Simulation summary

- WMo3Te8 (Imm2), +1.5% uniaxial strain along [001]: r²SCAN (remark: doubtful) electron effective mass m* 0.58 m₀
- Mg7S6Se (Imm2, no. 44): LAK electron effective mass m* 0.29 m₀
- AgCuO (Cmme, no. 67): PBE electron effective mass m* 0.79 m₀
- ordered GaP0.4As0.6 (I-4m2, no. 119), -0.5% uniaxial strain along [100]: PBE electron effective mass m* 0.04 m₀
- Ga7Te10 (R32, no. 155), at 6 GPa: LDA electron effective mass m* 0.31 m₀
- ZnBi2Te4, sheet, +2.4% biaxial strain in its plane: PBE electron effective mass m* 0.08 m₀
- Si2CO6 (C2, no. 5): PBEsol electron effective mass m* 0.53 m₀
- GaAl5As6 (Pmm2, no. 25), +1.5% biaxial strain in the (001) plane: PBE+D4 electron effective mass m* 0.09 m₀